formula  symmetry  system  functional  remark  result
β-Si3N4  P6_3/m  Au(Si) defect, charge -2, spin 1/2, about C1 symmetry, nucleus: N with 3 Si at 1.72 to 1.75 Å, 4.65 Å from the atom with the most spin  r2SCAN on HSE06 geometries  in a test radical the isotropic part was over 25% off the all-electron value  isotropic part of the nitrogen-14 hyperfine tensor 6.05 MHz; dipolar hyperfine coupling T of ¹⁴N (A∥ = A_iso + 2T) 1.35 MHz
wurtzite GaN  P63mc  Ga on N's site, charge +3, spin 1/2, about Cs symmetry, nucleus: N with 4 Ga at 1.93 to 1.96 Å, 2.91 Å from the atom with the most spin, mean of 2 alike  HSE06 hybrid DFT  this charge is never the stable one  isotropic part of the nitrogen-14 hyperfine tensor 25.4 MHz; dipolar hyperfine coupling T of ¹⁴N (A∥ = A_iso + 2T) 4.89 MHz; ¹⁴N NQCC 0.46 MHz; EFG asymmetry parameter η 0.48; site spin magnetisation (Voronoi-cell integration) 0.097 electrons; net s-electron spin within the atom's projector augmented-wave sphere 0.009 electrons
wurtzite AlN  P6_3mc  C(N)–H(i) pair, charge -1, spin 1/2, about Cs symmetry, nucleus: N with 4 Al at 1.87 to 1.90 Å, 2.62 Å from the atom with the most spin  PBEsol on HSE06 geometries  this charge is never the stable one  isotropic part of the nitrogen-14 hyperfine tensor 7.87 MHz; dipolar hyperfine coupling T of ¹⁴N (A∥ = A_iso + 2T) 1.56 MHz; ¹⁴N NQCC 0.10 MHz; site spin magnetisation (Voronoi-cell integration) 0.033 electrons